Calculated properties

Cu-doped (10-12)[1-210] symmetric tilt grain boundary in hcp Ru, sitting substitutionally on Ru positions, solute excess counted as 1.46 solute atoms per nm² by r2SCAN + Landauer transport (remark: this method missed its lab check on pure metals' clean boundaries; may not be converged) -> specific resistance added to the clean boundary's -0.010 fΩ m², specific resistance 0.535 fΩ m², mean electron reflection probability 48.2 %, Landauer conductance per area 0.9021 ×10¹⁵ S/m²
Sn-doped Σ3 (110) twist grain boundary of bcc Mo, sitting substitutionally on Mo positions, solute excess counted as 1.19 solute atoms per nm² by PBEsol + Landauer transport (remark: the same calculation in r2SCAN missed its lab check on pure metals' clean boundaries; may not be converged) -> specific resistance added to the clean boundary's 0.146 fΩ m², specific resistance 0.887 fΩ m², mean electron reflection probability 51.5 %, Landauer conductance per area 0.5805 ×10¹⁵ S/m²
Ni-substituted Σ5 (310)[001] STGB (Al site) of CsCl-type NiAl, 1.29 solutes per nm² of boundary by LAK + Landauer transport (remark: the same calculation in r2SCAN missed its lab check on pure metals' clean boundaries; may not be converged) -> specific resistance added to the clean boundary's -0.023 fΩ m², specific resistance 0.572 fΩ m², mean electron reflection probability 36.3 %, Landauer conductance per area 0.6356 ×10¹⁵ S/m²
Mg substituting for Al at the Σ3 (112)[1-10] symmetric tilt grain boundary in CsCl-type RuAl, 4.59 solute atoms per nm² by r2SCAN + Landauer transport (remark: this method missed its lab check on pure metals' clean boundaries; may not be converged) -> specific resistance added to the clean boundary's 0.106 fΩ m², specific resistance 0.761 fΩ m², mean electron reflection probability 51.0 %, Landauer conductance per area 0.6700 ×10¹⁵ S/m²
Si-for-Ni substitution at the (011) twin boundary of MnP-structure NiSi, 3.01 solutes per nm² of boundary by LAK + Landauer transport (remark: the same calculation in r2SCAN missed its lab check on pure metals' clean boundaries; may not be converged) -> specific resistance added to the clean boundary's 0.25 fΩ m², specific resistance 2.13 fΩ m², mean electron reflection probability 54.4 %, Landauer conductance per area 0.2551 ×10¹⁵ S/m²
Si at the Σ9 (221)[1-10] symmetric tilt grain boundary in fcc Rh, sitting substitutionally on Rh positions, solute excess counted as 2.31 solute atoms per nm² by r2SCAN + Landauer transport (remark: this method missed its lab check on pure metals' clean boundaries; may not be converged) -> specific resistance added to the clean boundary's 0.072 fΩ m², specific resistance 0.476 fΩ m², mean electron reflection probability 51.8 %, Landauer conductance per area 1.087 ×10¹⁵ S/m²
Ti substituting for Al at the (211) twin boundary in θ-CuAl2, 2.71 solute atoms per nm² by r2SCAN + Landauer transport (remark: this method missed its lab check on pure metals' clean boundaries; may include another fault beside the boundary; the solute changed the boundary's structure; may not be converged) -> specific resistance added to the clean boundary's 0.214 fΩ m², specific resistance 1.13 fΩ m², mean electron reflection probability 51.8 %, Landauer conductance per area 0.4591 ×10¹⁵ S/m²
manganese impurity at the Σ5 (210)[001] symmetric tilt boundary in fcc copper, sitting substitutionally on Cu positions, solute excess counted as 7.0 solute atoms per nm² by r2SCAN + Landauer transport (remark: this method missed its lab check on pure metals' clean boundaries; what a magnetic solute adds depends strongly on the functional; may not be converged) -> specific resistance added to the clean boundary's 0.158 fΩ m², specific resistance 0.300 fΩ m², mean electron reflection probability 25.7 %, Landauer conductance per area 0.8590 ×10¹⁵ S/m²
Si substituting for Co at the Σ11 (113)[1-10] symmetric tilt grain boundary in fluorite CoSi2, 2.13 solute atoms per nm² by PBEsol + Landauer transport (remark: the same calculation in r2SCAN missed its lab check on pure metals' clean boundaries; the solute hardly binds there; the solute's site lies off the boundary plane; may not be converged) -> specific resistance added to the clean boundary's 0.080 fΩ m², specific resistance 1.96 fΩ m², mean electron reflection probability 61.3 %, Landauer conductance per area 0.3134 ×10¹⁵ S/m²
oxygen impurity at the Σ5 (210)[001] symmetric tilt boundary in fcc iridium, interstitial impurity, 1.21 impurity atoms per nm² by r2SCAN + Landauer transport (remark: this method missed its lab check on pure metals' clean boundaries; may not be converged) -> specific resistance added to the clean boundary's 0.072 fΩ m², specific resistance 0.530 fΩ m², mean electron reflection probability 52.1 %, Landauer conductance per area 0.9829 ×10¹⁵ S/m²
B substituting for Si at the (113) twin boundary in C54 TiSi2, 2.79 solute atoms per nm², axes named a < b < c by LAK + Landauer transport (remark: the same calculation in r2SCAN missed its lab check on pure metals' clean boundaries; may not be converged) -> specific resistance added to the clean boundary's 0.080 fΩ m², specific resistance 1.74 fΩ m², mean electron reflection probability 51.2 %, Landauer conductance per area 0.2948 ×10¹⁵ S/m²
interstitial O at the Σ5 (210)[001] symmetric tilt grain boundary in L12 Al3Sc, 2.68 solute atoms per nm² by r2SCAN + Landauer transport (remark: this method missed its lab check on pure metals' clean boundaries; may not be converged) -> specific resistance added to the clean boundary's 0.59 fΩ m², specific resistance 2.13 fΩ m², mean electron reflection probability 55.1 %, Landauer conductance per area 0.2587 ×10¹⁵ S/m²